Simulation summary

Task: estimate the HSE06 on r²SCAN geometries result for an extra Rb atom in amorphous Si3N4 (Fermi level at mid-gap) (remark: not checked against measurements; a learned potential made the glass; the guest binds to a flaw of the glass in some cells).
Answer: equilibrium charge state 1 e